## InGaZnO₄ (amorphous, low density, 5.24 g/cm³), In atom (bonded to 5 O; 3.97 Å from the defect) at an O vacancy holding one H (charge +1; as H on metal; the missing O was bonded to 2 Ga and 1 Zn; nearest metals Ga at 1.8 Å, Ga at 2.1 Å, Zn at 2.7 Å, In at 3.6 Å and In at 3.9 Å)
r²SCAN results
remark: such values missed their lab check, which had only other elements; a learned potential made the glass
indium-115 quadrupolar coupling C_Q: -221 MHz
asymmetry parameter η of the electric field gradient tensor: 0.78